DFT results

Cd1 Se2 Te2 Zn3(11-20) surface in R3m, 10.5 Å film by DFT (r2SCAN) => surface formation energy 0.31 J m-2
As1 Cu3 S4 in P-43m, point defect Li_As, 1 in 8 by DFT (r2SCAN) => substitution energy -1.07 eV
Ba3 O9 Ru2 Zr1 in P6_3/mmc, point defect Ag_Ru, 1 in 4 by hybrid DFT (HSE06) => electronic density of states near the Fermi level (within about 0.4 eV) 0.146 states/eV per atom
O3 Sr1 Tc1 in C2/m, point defect In_Tc, 1 in 6 by HSEsol => computed max. energy gap near EF 1.342 eV, computed gap between the highest occupied and lowest unoccupied levels 1.342 eV